DFT results

wurtzite ZnO (P63mc), Ag on Zn's site next to N on O's site, charge -1, spin 1/2, about C3v symmetry, nucleus: Zn with 1 N at 1.92 Å and 3 O at 1.99 to 2.02 Å, 1.92 Å from the atom with the most spin, mean of 3 alike / PBEsol on HSE06 geometries / quadrupole coupling eQVzz/h of ⁶⁷Zn: -17.5 MHz / net spin on the atom (in its Voronoi cell): 0.017 electrons
α-alumina, nearest-neighbor Zn_Al–C_O pair, charge +2, spin 1/2, about C1 symmetry, nucleus: Zn with 3 O at 1.85 to 2.13 Å and 1 C at 2.11 Å, part of the defect, 2.11 Å from the atom with the most spin / DD-PBE0 on HSE06 geometries / quadrupole coupling eQVzz/h of ⁶⁷Zn: -29.7 MHz / net spin on the atom (in its Voronoi cell): 0.046 electrons